1. Pu2O5 (space group C2/c, no. 15): r²SCAN ΔHf -3.04 eV atom⁻¹
2. AgCrBr4 (space group P2/m): r2SCAN+U+rVV10 hole effective mass along b 0.72 m₀, effective hole mass along the ab-plane normal 3.1 m₀, hole effective mass along the a axis 13 m₀
3. C13H14N2O3S (space group P-1, no. 2): r2SCAN+rVV10 2p orbital population per N atom (occupied states) 3.6, centroid of the occupied N 2p PDOS (E_VBM = 0) -5.89 eV, 3p orbital population per S atom (occupied states) 4.4, centroid of the occupied S 3p PDOS (E_VBM = 0) -1.18 eV
4. Ba3Pd4Al4 (space group Immm, no. 71): r²SCAN 5p orbital population per Ba atom (occupied states) 5.9, mean energy of the filled barium 5p states measured from the Fermi level -13.40 eV, 4d orbital population per Pd atom (occupied states) 9.5, mean energy of the filled palladium 4d states measured from the Fermi level -3.00 eV, 3p orbital population per Al atom (occupied states) 2.3, mean energy of the filled aluminum 3p states measured from the Fermi level -2.39 eV
5. C25H32N2O7 (space group P1, no. 1): r2SCAN+rVV10 average atomic basin volume of carbon from Bader analysis 8.4 Å³, average atomic basin volume of hydrogen from Bader analysis 6.7 Å³, average atomic basin volume of oxygen from Bader analysis 14.6 Å³, average atomic basin volume of nitrogen from Bader analysis 13.7 Å³
6. C6H6MnO6S (space group Pnma, no. 62): r2SCAN+rVV10 mh* (∥ c) 33 m₀
7. GdOF (space group R-3m, no. 166): r²SCAN magnetization M 0.00 μ_B/atom
8. Sr2Rh4Sb3 (space group Cmce, no. 64): r²SCAN real part of the relative permittivity at 633 nm -0.74, imaginary part of the dielectric function at 633 nm 15
9. Ba2Sn3Bi4 (space group P-1, no. 2), Sn-119 Mossbauer data: r2SCAN+rVV10 mean IS (vs. CaSnO3 or SnO2) 2.34 mm/s
10. Cs2CrSe3 (space group Cmcm): r2SCAN+rVV10 modulus of the chromium nuclear quadrupole coupling e²Qq/h 19.5 MHz, highest-frequency Cr NQR line 9.81 MHz
11. Cu2MgSe2 (space group R-3m, no. 166): r²SCAN principal EFG component Vzz at the Cu site 0.64 ×10²¹ V/m², asymmetry parameter of the electric field gradient at Cu 0.00, modulus of the copper nuclear quadrupole coupling e²Qq/h 3.39 MHz, highest-frequency Cu NQR line 1.69 MHz, principal EFG component Vzz at the Mg site -0.94 ×10²¹ V/m², asymmetry parameter of the electric field gradient at Mg 0.00
12. TiCu2Zn (space group Fm-3m): r²SCAN colour parameter L* 71, CIE a* -2, color parameter b* 7, C* (CIELAB color) 8
13. PON3F2 (space group P-1): r2SCAN+rVV10 shifted to the HSE06 gap refractive index for 589 nm light polarised at an angle of 33° to the b-axis 1.46, principal refractive index at 589 nm (32° from a) 1.48, refractive index at 5° from [001] at a wavelength of 589 nm 1.93
14. La2MgMoO6 (space group P21/c, no. 14): r2SCAN+U shear elastic modulus 71.7 GPa, Young's modulus E 186 GPa, Poisson ratio 0.30, mass density 6.44 g/cm³, K 154 GPa, universal elastic anisotropy (AU) 0.22
15. Ba5Pu3O12 (space group P-62m, no. 189): r²SCAN net magnetization 0.33 T, spin polarisation at the Fermi level 100 %
16. Y4Cu6MnS10 (space group P-1): r²SCAN effective mass of holes in a direction inclined at 21° to [101] 1.1 m₀, mh* (18° from b) 3.0 m₀, effective mass of holes in a direction inclined at 18° to [11−1] 6.7 m₀
17. RbCd(CO3)F (space group P-6c2, no. 188): r²SCAN mh* (ab plane) 11 m₀, mh* (∥ c) 4.8 m₀
18. Cs2Zn3SnAs4 (space group C222, no. 21): r2SCAN+rVV10 volume per atom 26.6 Å³ per atom
19. CaHgTi2O6 (space group C2/c, no. 15): r²SCAN mean Bader charge on calcium atoms 1.65 e, mean Bader charge on mercury atoms 1.03 e, mean Bader charge on titanium atoms 2.27 e, mean Bader charge on oxygen atoms -1.20 e
20. CrMnNi2 (space group I-4m2): r²SCAN modulus of the manganese nuclear quadrupole coupling e²Qq/h 5.61 MHz, highest-frequency Mn NQR line 1.68 MHz
21. LaMn2Ni3 (space group P6/mmm, no. 191): r²SCAN volume-normalised absorption cross-section of a small spherical particle in water over 400–700 nm 15 μm²/μm³, volume-normalised absorption cross-section of a small spherical particle in water over 700–1350 nm 4.8 μm²/μm³
22. Ba2ZnGa4Al3 (space group P-4m2, no. 115): r²SCAN 4p orbital population per Ga atom (occupied states) 2.6, mean energy of the filled gallium 4p states measured from the Fermi level -2.60 eV, 3p orbital population per Al atom (occupied states) 2.3, mean energy of the filled aluminum 3p states measured from the Fermi level -3.19 eV
23. KZnPuTe3 (space group Cmcm, no. 63): r2SCAN+rVV10 volume per atom 33.4 Å³ per atom
24. ScMgNi (space group Cmcm, no. 63): r²SCAN 3d orbital population per Sc atom (occupied states) 2.0, mean energy of the filled scandium 3d states measured from the Fermi level -1.94 eV, 3d orbital population per Ni atom (occupied states) 8.9, mean energy of the filled nickel 3d states measured from the Fermi level -2.04 eV